Calculated properties

Al3B3N4Sb2 (space group Amm2) by PBE+D3(BJ) -> E_form -0.10 eV per atom
Rb2TlFeF6 (space group Fm-3m) by r2SCAN -> net magnetization 0.00 Bohr magnetons per atom